Task: estimate the r2SCAN + SOC result for holes in the valence band of tetragonal Nb2Co2GaSb [#122] (remark: The undoped crystal's own electrons and holes change the coefficient by 10 μV/K or more up to 10¹⁹ per cm³ at 900 K, and the second set's often at heavier doping and lower temperature too. Those values hang on the gap, and on giving electrons and holes the same relaxation time. HSE06 gives these bands a gap of 1.22 eV).
Answer: Seebeck coefficient S at T = 600 K and doping concentration 1e+18 cm⁻³ 676 μV/K, Seebeck coefficient S at T = 600 K and doping concentration 1e+19 cm⁻³ 480 μV/K, Seebeck coefficient S at T = 600 K and doping concentration 1e+20 cm⁻³ 297 μV/K and Seebeck coefficient S at T = 600 K and doping concentration 1e+21 cm⁻³ 169 μV/K